{"compound": "gaseous Ru(SiHCl2)Cl3", "method": "PBE0-D3(BJ)//ωB97X-D3(BJ)", "E(singlet) − E(triplet) [kJ mol⁻¹]": 4.4}
{"compound": "gaseous Ir(SiClF2)Cl2", "method": "ωB97M-V//ωB97X-D3(BJ)", "remark": "the singlet is spin-contaminated, so the true gap may be twice this; strong spin-orbit coupling is left out", "E(singlet) − E(triplet) [kJ mol⁻¹]": 18.3}
{"compound": "gaseous Mo(NH2)3Cl", "method": "ωB97M-V//ωB97X-D3(BJ)", "E(singlet) − E(triplet) [kJ mol⁻¹]": 14.8}
{"compound": "gaseous Mo(CH3O)3Cl", "method": "ωB97M-V//ωB97X-D3(BJ)", "remark": "the singlet is spin-contaminated, so the true gap may be twice this", "E(singlet) − E(triplet) [kJ mol⁻¹]": 37.6}
{"compound": "gaseous Ni(N(CH3)2)(tmeda)Cl", "system": "tmeda: tetramethylethylenediamine", "method": "ωB97M-V//ωB97X-D3(BJ)", "E(singlet) − E(triplet) [kJ mol⁻¹]": 20.3}